Calculated properties

DFT-LDA gives PNO₂F₆ (C2/m, No. 12) (1 GPa) a cell volume per atom of 9.6 Å³ per atom.

r²SCAN+SOC gives AlLi₂H₅ (P4/mmm, No. 123) a cell volume per atom of 10.1 Å³ per atom.

PET-MAD-S 1.6+D3(BJ) (machine-learned potential) gives AlTeF (P1̄, No. 2) a cell volume per atom of 22.6 Å³ per atom.

r2SCAN meta-GGA predicts that Hg4STe3 (P-43m) (-1.5% biaxial strain in the (001) plane) has a cell volume per atom of 32.8 Å³ per atom.

DFT (PBEsol) predicts that Rh7Li (Fm-3m) has a cell volume per atom of 13.2 Å³ per atom.

DFT (PBEsol) gives NiAg₈ (I4/mmm, No. 139) a cell volume per atom of 15.9 Å³ per atom.

DFT (PBEsol) gives NbBiSr₂O₆ (C2/m, No. 12) a cell volume per atom of 14.6 Å³ per atom.

DFT-LDA predicts that HfO (P6̄2m, No. 189) has a cell volume per atom of 11.8 Å³ per atom.

DFT (PBEsol) gives MoNi7 (Fm-3m) (-4.5% biaxial strain in the (001) plane) a cell volume per atom of 10.5 Å³ per atom.

HSE06 hybrid DFT predicts that PbSrBaF₆ (Imm2, No. 44) has a cell volume per atom of 17.9 Å³ per atom.

AM05 gives GaNa₃I₄ (I4/mmm, No. 139) (uniaxial strain ε = -1.5% along [110]) a cell volume per atom of 34.5 Å³ per atom.

SevenNet-l3i5 (machine-learned potential) predicts that MnVBaP₂ (I4̄m2, No. 119) (biaxial ε∥ = -2.25%, (001) plane) has a cell volume per atom of 18.8 Å³ per atom.

DFT (PBEsol) gives CoRh₄Si₂ (R3̄m, No. 166) a cell volume per atom of 13.2 Å³ per atom.

r2SCAN meta-GGA gives NiAs-type BaO (biaxial ε∥ = -1.6%, (112̄0) plane) a cell volume per atom of 20.2 Å³ per atom.

DFT (PBEsol) predicts that MoTiTa₂Si₄ (Pmm2, No. 25) (uniaxial strain ε = +0.5% along [010]) has a cell volume per atom of 15.1 Å³ per atom.

r2SCAN meta-GGA predicts that PtRhNiAl3 (P4mm) (-1.2% uniaxial strain along [110]) has a cell volume per atom of 13.1 Å³ per atom.